Computed values

amorphous InGaZnO4 with a low mass density of 4.75 g cm⁻³, O atom (bonded to 2 Ga and 1 Zn; 3.61 Å from the defect) at an O vacancy holding one H (charge +1; as H on metal; the missing O was bonded to 2 In and 1 Ga; nearest metals Ga at 1.9 Å, In at 2.4 Å, In at 2.9 Å, Zn at 3.3 Å and Zn at 4.0 Å) | HSE06 on r2SCAN geometries (remark: such values missed their lab check; a learned potential made the glass) | C_Q(¹⁷O): 5.60 MHz
amorphous In-Ga oxide (In:Ga = 1:1), O atom (bonded to 2 In and 2 Ga; 3.54 Å from the defect) at an O vacancy holding one H (charge -1; as H on metal; the missing O was bonded to 3 In and 1 Ga; nearest metals In at 2.0 Å, Ga at 2.1 Å, In at 2.2 Å, In at 2.4 Å and Ga at 3.2 Å) | DFT-r2SCAN (remark: such values missed their lab check; a learned potential made the glass; it may ionize in a larger cell; metals trap two of the electrons, and in HSE06 such forms are almost never as stable as charge +1) | C_Q(¹⁷O): 3.56 MHz | ηQ: 0.65
a-In–Ga–Zn–O with cation ratio In:Ga:Zn = 2:2:1, O atom (bonded to 1 In, 1 Ga and 1 Zn; 3.80 Å from the defect) at interstitial H (charge -1; as a hydroxyl; nearest metals Ga at 2.4 Å, In at 2.6 Å, In at 2.6 Å, In at 2.6 Å and In at 2.9 Å) | LAK on r2SCAN geometries (remark: such values missed their lab check; a learned potential made the glass; it may ionize in a larger cell; metals trap two of the electrons, and in HSE06 such forms are almost never as stable as charge +1) | C_Q(¹⁷O): 5.45 MHz
a-In–Ga–Zn–O with cation ratio In:Ga:Zn = 3:1:2, O atom (bonded to 2 In and 1 Zn; 3.47 Å from the defect) at an O vacancy holding one H (charge +1; as H on metal; the missing O was bonded to 1 In and 3 Zn; nearest metals Zn at 2.0 Å, In at 2.1 Å, Zn at 2.4 Å, Zn at 2.5 Å and Zn at 3.4 Å) | HSE06 on r2SCAN geometries (remark: such values missed their lab check; a learned potential made the glass) | C_Q(¹⁷O): 5.83 MHz